Computed values

ordered LiGaSe1.5S0.5 [C2] by DFT (r2SCAN) -> formation energy -1.09 eV per atom
Ba2TeSe2S [P1] by optB88-vdW -> formation energy -1.46 eV per atom
Au3GaAlSb5 [R3m] by hybrid DFT (HSE06) -> formation energy 0.05 eV per atom
Lu4NO3 [Pm-3m] by TPSS (remark: doubtful: the cell may not be fully relaxed) -> formation energy -2.62 eV per atom
YGe2NbO8 [I-4] by DFT (r2SCAN) -> formation energy -2.56 eV per atom
ThTl2F6 [P-62m] by DFT (r2SCAN) -> formation energy -3.35 eV per atom
Pd2Zn3 [P-3m1] by PET-OMat-S (machine-learned potential) -> formation energy -0.38 eV per atom
Si2Se3O [C2] by DFT (PBEsol) -> formation energy -0.93 eV per atom
Al2PTaO8 [Cmmm] by r2SCAN+D3(BJ) -> formation energy -2.83 eV per atom
Ga6P3As2Sb [Pmm2] by optB88-vdW (remark: doubtful: it includes the strain energy of another functional's geometry) -> formation energy -0.31 eV per atom
Mg2AgInSe4 [I-42m] by LAK -> formation energy -1.02 eV per atom
HfZr2N [C2] by r2SCAN+SOC -> formation energy -1.05 eV per atom
BeZnS2 [P-4m2] by PBEsol+D3(BJ) -> formation energy -0.99 eV per atom
Hg2SiSe4 [I-4] by WC (remark: doubtful: it includes the strain energy of another functional's geometry) -> formation energy -0.31 eV per atom
TaIrAl [Imma] by hybrid DFT (HSE06) -> formation energy -0.72 eV per atom
SrNbO3 [R-3c] by hybrid DFT (HSE06) (remark: doubtful: it includes the strain energy of another functional's geometry) -> formation energy -2.88 eV per atom
ordered Sc0.5In0.5N [C2/m] by DFT (PBEsol) -> formation energy -0.94 eV per atom
ZrTaAlC [P6_3mc] by r2SCAN+SOC -> formation energy -0.71 eV per atom
half-Heusler MgPtSb [F-43m] by PET-OMAD-S (machine-learned potential) -> formation energy -0.69 eV per atom
La3Sn2Ga [P-3m1] by PET-MAD-S 1.6 (machine-learned potential) -> formation energy -0.70 eV per atom
TiCo2In [Fm-3m] by SevenNet-l3i5 (machine-learned potential) -> formation energy -0.30 eV per atom
HfIrGa5 [P4/mmm] by hybrid DFT (HSE06) -> formation energy -0.49 eV per atom
Ga2GeO5 [Cmcm] by r2SCAN+D3(BJ) (remark: doubtful: it includes the strain energy of another functional's geometry) -> formation energy -1.97 eV per atom
Mg2PdNi [P4/mmm] by DFT (PBEsol) -> formation energy -0.39 eV per atom